1. RuPbSrBaO6 (space group F-43m): OFR2 (remark: not the ground state) net magnetic moment 0.32 μB/atom
2. PtLa2 (space group Pnma): PBEsol density of states within about 0.4 eV of the Fermi level 0.987 states/eV per atom
3. MgNdPO (space group R-3m), biaxially strained by +1.6% in the (11-20) plane: PBEsol lattice constant c 31.40 Å, density 4.805 g/cm³, mean distance to the nearest neighbour 2.394 Å, shortest distance from Mg to its first shell of neighbours 2.481 Å, longest distance from Mg to its first shell of neighbours 3.016 Å, strain normal to the (11-20) plane -1.267 %
4. Cr2InAlO8 (space group P-3m1): PBEsol hole mass (harmonic mean over directions) 1.427 m_e, shear modulus (Hill average) 18.35 GPa, Young's modulus (Hill average) 48.85 GPa, elastic constant C11 119.8 GPa, elastic constant C12 93.24 GPa
5. Co3Pd (space group P-6m2), no spin: r2SCAN density of states within about 0.2 eV of the Fermi level 3.021 states/eV per atom, mean Fermi velocity 1.631 10⁵ m/s
6. SnGe9 (space group I-4m2): r2SCAN formation energy 0.03 eV/atom
7. C16H4F6P2S2 (space group P-1): HSE06+D3(BJ) computed smallest direct gap 2.384 eV
8. PtMo3S4Te4 (space group P2/m): r2SCAN+rVV10 formation energy -0.35 eV/atom
9. MgIr2Sn2 (space group Pmmn): PBEsol lowest optical phonon at the zone centre (negative if imaginary) 63.66 cm⁻¹
10. PtNiW2 (space group Pmm2), at a pressure of 2 GPa: r2SCAN density of states within about 0.2 eV of the Fermi level 0.646 states/eV per atom, mean Fermi velocity 3.857 10⁵ m/s
11. BiSbS3 (space group C2/m): LDA density of states within about 0.2 eV of the Fermi level 0.219 states/eV per atom
12. Sc3Ni2Ag3 (space group P-62m): PBEsol+DMFT computed band gap 0.00 eV